DFT (PBEsol) predicts that a neutral Zr vacancy (V_Zr) (site 2 of 2) in Hf3Zr4N7 (R3, rhombohedral) (28 atoms/cell) has a density of states within about 0.4 eV of the Fermi level of 0.246 states/eV per atom.
BEEF-vdW gives Ti2Pt2S3Se5 (Pm, monoclinic) a density of states within about 0.4 eV of the Fermi level of 0.265 states/eV per atom.
HSE06 hybrid DFT predicts that YPtCuGa2 (P4/nmm, tetragonal) has a density of states within about 0.4 eV of the Fermi level of 0.430 states/eV per atom.
HSE06 hybrid DFT predicts that Pd2Sn2Te7Se (P1, triclinic) has a density of states within about 0.4 eV of the Fermi level of 0.339 states/eV per atom.
SCAN+rVV10 gives the neutral B self-interstitial (B_i) in Zr2MoB6 (P6/mmm, hexagonal) (27 atoms/cell) a density of states within about 0.4 eV of the Fermi level of 0.318 states/eV per atom.
HISS gives Au8Ag3In2 (Cmmm, orthorhombic) a density of states within about 0.4 eV of the Fermi level of 0.265 states/eV per atom.
r2SCAN meta-GGA gives La2PuB6C3 (R-3m, rhombohedral) (remark: not the ground state) a density of states within about 0.4 eV of the Fermi level of 0.316 states/eV per atom, a spin polarisation near the Fermi level of 27.31 % and a largest spin moment on one atom of 4.930 μB.
vdW-DF-cx predicts that a neutral Pd antisite on the Zr site (Pd_Zr) in HfZr2Pd (P4/mmm, tetragonal) (32 atoms/cell) has a density of states within about 0.4 eV of the Fermi level of 0.908 states/eV per atom.
r2SCAN+rVV10 predicts that IrNi2Ge2Si (P4mm) has a density of states within about 0.4 eV of the Fermi level of 0.507 states/eV per atom.
HSE06 hybrid DFT gives Al2PAs (P4/mmm) a density of states within about 0.4 eV of the Fermi level of 0.267 states/eV per atom.
DFT (PBEsol) gives a neutral Co vacancy (V_Co) in RuCoGaSi (F-43m, cubic) (32 atoms/cell) a density of states within about 0.4 eV of the Fermi level of 0.394 states/eV per atom.
rMS-RPBEl gives a neutral Yb vacancy (V_Yb) in delafossite YbAgO2 (28 atoms/cell) a density of states within about 0.4 eV of the Fermi level of 0.599 states/eV per atom.
r2SCAN meta-GGA predicts that a neutral Cu vacancy (V_Cu) in LaCu2Zn10 (P-1, triclinic) (26 atoms/cell) has a density of states within about 0.4 eV of the Fermi level of 0.355 states/eV per atom.
HSEsol gives a neutral As vacancy (V_As) (4-fold site) in Sr2Pd4As3 (C2, monoclinic) (36 atoms/cell) a density of states within about 0.4 eV of the Fermi level of 0.301 states/eV per atom.
DFT (PBEsol) gives a neutral Si vacancy (V_Si) (site 1 of 2) in MgRh2Zn3Si2 (P3m1, trigonal) (32 atoms/cell) a density of states within about 0.4 eV of the Fermi level of 0.306 states/eV per atom.
r2SCAN+SOC predicts that a neutral W vacancy (V_W) (site 6 of 6) in ZrTaW14 (Cmmm, orthorhombic) (32 atoms/cell) has a density of states within about 0.4 eV of the Fermi level of 0.463 states/eV per atom.
optB88-vdW predicts that BaVNiP2 (I-4m2, tetragonal) has a density of states within about 0.4 eV of the Fermi level of 0.526 states/eV per atom, a spin polarisation near the Fermi level of 31.65 % and a largest spin moment on one atom of 0.989 μB.
OFR2 predicts that Ni on the Au site (Ni_Au) in BaMg2Au2 (I4/mmm, tetragonal) (1 of 10 replaced) has a density of states within about 0.4 eV of the Fermi level of 0.521 states/eV per atom.
r2SCAN meta-GGA gives a neutral Hf vacancy (V_Hf) in HfNbRh6 (P4/mmm, tetragonal) (32 atoms/cell) a density of states within about 0.4 eV of the Fermi level of 0.833 states/eV per atom.
r2SCAN meta-GGA predicts that a neutral Ru antisite on the Ta site (Ru_Ta) in TaMnRuGa (F-43m, cubic) (32 atoms/cell) has a density of states within about 0.4 eV of the Fermi level of 0.522 states/eV per atom, a spin polarisation near the Fermi level of -12.77 %, a net spin moment of the cell of 11.27 μB and a largest spin moment on one atom of 3.134 μB.
DFT (PBEsol) predicts that a neutral Cu vacancy (V_Cu) (next to 3 Ag and 9 Cu) in Ag2Cu7 (C2/m, monoclinic) (27 atoms/cell) has a density of states within about 0.4 eV of the Fermi level of 0.299 states/eV per atom.
r2SCAN meta-GGA predicts that Li on the Zn site (Li_Zn) in Zr5ZnSb3 (P6_3/mcm, hexagonal) (1 of 4 replaced) has a density of states within about 0.4 eV of the Fermi level of 0.513 states/eV per atom.
r2SCAN meta-GGA predicts that Ga on the Al site (Ga_Al) (site 3 of 4) in Ru4Cu3Al7 (P4/mmm, tetragonal) (x_Ga = 14.3%) has a density of states within about 0.4 eV of the Fermi level of 0.325 states/eV per atom.
r2SCAN meta-GGA predicts that ordered Sr1.5Ca0.5Zn (P4/mmm, tetragonal) has a density of states within about 0.4 eV of the Fermi level of 0.824 states/eV per atom.